DFT results

Q: What does rev-vdW-DF2 give for the band of the antisymmetric N-C stretch of CH3 bonded to N (mixed with the rock of CH3 bonded to N; one mode per cell) at the reacting site before the step SiMe3* → SiMe2* + Me* (earlier: SiMe3(NMe2) dissociates at its bond to NMe2) on bare ruthenium (0001) substrate (slab model with a cell area of 1.0 nm²) (remark: such values missed their lab check in r2SCAN+rVV10)?
A: The harmonic wavenumber is 1107 cm-1.

Q: What does PBEsol at r²SCAN's lattice give for Be on In's site next to Mg on In's site in zinc-blende InP [F-43m] (charge 0, Cs symmetry, local vibrational mode: the highest of 11 found about its light atoms) (remark: the defect has a further local mode, which wasn't calculated; further local modes may be missing)?
A: The harmonic wavenumber (64-site cell, one k-point) is 568 cm-1.

Task: estimate the RPBE at r²SCAN's lattice result for the nitrogen-vacancy pair (N(As)–V(Ga)) in zincblende AsGa (charge -1, C3v symmetry, local vibrational mode: the highest of 2, 2-fold degenerate) (remark: the ground state's spin is unsure; the cell may be too small).
Answer: harmonic wavenumber (64-site cell, one k-point) 592 cm-1

Q: What does PBEsol at r²SCAN's lattice give for the sulfur-carbon pair (S(C)–C(i)) in cubic diamond (C) (charge +2, C1 symmetry, local vibrational mode: the 2nd highest of 3 found about its light atoms, mostly of atoms other than the defect's C)?
A: The harmonic wavenumber is 1530 cm-1.

Task: estimate the DFT (PBEsol) result for the band of the bend of OH bonded to In and Zn (the lower in wavenumber of 2 such; one mode per cell) at the reacting site after the step O-H* + O-AlMe2* → (O)2AlMe* + CH4 (earlier: AlMe3 monomer binds at O-H and loses Me as CH4) on amorphous InGaZnO4 with a surface OH density of 6.9 nm⁻² (slab model with a cell area of 1.2 nm²) (remark: such values missed their lab check in r2SCAN+rVV10; one small patch, and a learned potential made the glass; another conformer than in r2SCAN+rVV10; the product may have lower forms; less sure, as it couples to atoms that were held).
Answer: harmonic wavenumber 714 cm-1

Task: estimate the PBEsol at r²SCAN's lattice result for the lithium-silicon pair (Li(Ga)–Si(Ga)) in beta-Ga2O3 (charge 0, at a 4-fold site of Ga, C1 symmetry, local vibrational mode: the 2nd highest of 3, mainly a stretch of O-Si) (remark: its lab check passed, but had no case like this).
Answer: harmonic wavenumber 834 cm-1

Q: What does rev-vdW-DF2 give for the band of the antisymmetric C-H stretch of CH3 bonded to C (mixed with the antisymmetric C-H stretch of CH3 bonded to N; 3 modes per cell) at the reacting site before the step (O)2Hf(NEtMe)2* + H2O → (O)2Hf(NEtMe)(OH)* + HNEtMe (earlier: Hf(NEtMe)4 binds at O-H and loses NEtMe as HNEtMe, then the grafted group loses NEtMe as HNEtMe to another O-H) on amorphous SiO2 with a surface OH density of 4.1 nm⁻² (slab model with a cell area of 1.5 nm²) (remark: such values missed their lab check in r2SCAN+rVV10; one small patch, and a learned potential made the glass)?
A: The harmonic wavenumber (intensity-weighted mean) is 3019 cm-1.

Q: What does rev-vdW-DF2 give for the band of the O-H stretch of hydrogen-bonded OH bonded to two Al (one mode per cell) at the reacting site after the step Ru(dmbd)(CO)3 → Ru(dmbd)(CO)2* + CO (dmbd = 2,3-dimethylbutadiene) on hydroxylated α-Al2O3(0001) slab bearing 15.3 bridging OH per square nanometer of surface (slab model with a cell area of 1.4 nm²) (remark: such values missed their lab check in r2SCAN+rVV10; the product may have lower forms)?
A: The harmonic wavenumber is 3534 cm-1.